{"compound": "Sr16Ti15TeO48", "space_group": "R3m, No. 160", "system": "without spin polarization", "method": "HSE06 hybrid DFT", "energy of formation [eV per atom]": -3.2}
{"compound": "In2GeI8", "space_group": "C2/m, No. 12", "method": "r²SCAN+rVV10", "energy of formation [eV per atom]": -0.5}
{"compound": "CaTe (calcium telluride)", "space_group": "P63/mmc, No. 194", "method": "r²SCAN+rVV10", "energy of formation [eV per atom]": -1.8, "observed": "CaTe (NaCl type, Fm-3m): formation enthalpy = -65 kcal/mol (298 K)"}
{"compound": "C15 NdMg2", "method": "r2SCAN meta-GGA", "energy of formation [eV per atom]": -0.1}
{"compound": "Ba-Pd-Bi compound BaPd2Bi2", "space_group": "P21/m, No. 11", "method": "r²SCAN+rVV10", "energy of formation [eV per atom]": -0.7}
{"compound": "Ni5Cr2O8 (nickel chromium oxide)", "space_group": "P-1, No. 2", "method": "r²SCAN+U", "energy of formation [eV per atom]": -1.6}
{"compound": "Ru5Si (ruthenium silicide)", "space_group": "P-62m, No. 189", "method": "r2SCAN meta-GGA", "energy of formation [eV per atom]": 0.0}
{"compound": "BiInS3 (bismuth indium sulfide)", "space_group": "Pm, No. 6", "method": "r²SCAN+rVV10", "energy of formation [eV per atom]": -0.6}
{"compound": "LaLuO3", "space_group": "R-3", "system": "no spin", "method": "HSE06 hybrid DFT", "energy of formation [eV per atom]": -3.5}
{"compound": "BPH", "space_group": "Cm", "method": "HSEsol", "energy of formation [eV per atom]": -0.3}
{"compound": "BaSiF6", "space_group": "R-3m, No. 166", "method": "r2SCAN meta-GGA", "energy of formation [eV per atom]": -3.8, "observed": "formation enthalpy = -2894 kJ/mol (298 K)"}
{"compound": "Ti-Fe-Al compound Ti6Fe7Al16", "space_group": "Fm-3m, No. 225", "method": "r2SCAN meta-GGA", "energy of formation [eV per atom]": -0.3}
{"compound": "Ba2Sc4Os2SnGe", "space_group": "Pmma, No. 51", "method": "r2SCAN meta-GGA", "energy of formation [eV per atom]": -0.7}
{"compound": "TiZnAl17As19", "space_group": "P1", "method": "r²SCAN+rVV10", "energy of formation [eV per atom]": -0.6}
{"compound": "Li2ZnSiS4", "space_group": "Pc, No. 7", "method": "r2SCAN meta-GGA", "energy of formation [eV per atom]": -1.2}
{"compound": "Na2TcN", "space_group": "Immm", "method": "r2SCAN meta-GGA", "energy of formation [eV per atom]": 0.2}